Calculated properties

1. Ba2ScP2 (space group C2/c): HSE06 hybrid DFT mean density of states in a window of roughly ±0.4 eV centred on EF 0.531 states/eV per atom
2. Zr7TaAu2C4As2 (space group Cm), small pair separation: WC mean density of states in a window of roughly ±0.4 eV centred on EF 0.522 states/eV per atom
3. Y2Co2Ga (space group P4/mbm): HSE06 hybrid DFT mean density of states in a window of roughly ±0.4 eV centred on EF 0.492 states/eV per atom, DOS spin polarization near EF -17.34 %, largest on-site spin moment 1.628 μB
4. C38-type MnAlGe, Cu_{Mn} center, site fraction 1/8: DFT (PBEsol) mean density of states in a window of roughly ±0.4 eV centred on EF 0.506 states/eV per atom, DOS spin polarization near EF -26.21 %, total spin moment ms of the cell 12.52 μB, largest on-site spin moment 1.967 μB
5. Mg2WRh3 (space group P4/mmm), Ru substituting for Rh (next to 8 Mg and 4 Rh), 1 in 12: BEEF-vdW mean density of states in a window of roughly ±0.4 eV centred on EF 0.757 states/eV per atom
6. HfPd9Sn2 (space group P4/mmm), neutral Va_{Pd} center (site 1 of 4), 24-atom supercell: r²SCAN+SOC mean density of states in a window of roughly ±0.4 eV centred on EF 0.248 states/eV per atom
7. La2Ag3CuAl4 (space group C222), Sr substituting for La, 1 in 6: HSEsol mean density of states in a window of roughly ±0.4 eV centred on EF 0.461 states/eV per atom
8. SrPdCuGe2 (space group I-4m2), Sn_{Ge} center, site fraction 1/10: GAM mean density of states in a window of roughly ±0.4 eV centred on EF 0.450 states/eV per atom